Simulation summary

[DFT-r2SCAN] Mg₂Y₂Cu₂AsP₃ (#8): mean bond length at the P site for 7-fold coordination = 2.676 Å, mean bond length at the As site for 7-fold coordination = 2.653 Å
[DFT-r2SCAN] MgYCuAsP (Cm): mean bond length at the P site for 7-fold coordination = 2.680 Å, mean bond length at the As site for 7-fold coordination = 2.716 Å